With r²SCAN+rVV10, we obtain for a neutral Sn atom on Si's site in Si(001)-(2×1):H at −1.5% in-plane strain (2.29 nm² surface cell) a mean length of the Sn atom's bonds to the host (in the sixth atomic layer) of 2.52 Å and a mean length of the Sn atom's bonds to the host (in the ninth atomic layer) of 2.51 Å. Calculations on a neutral Sn atom on Ge's site in clean Ge(001)-2×1 (1.28 nm² cell) with r²SCAN+rVV10 (remark: includes a rearrangement of the surface) yield a mean length of the Sn atom's bonds to the host (in the third atomic layer (under a dimer row)) of 2.83 Å.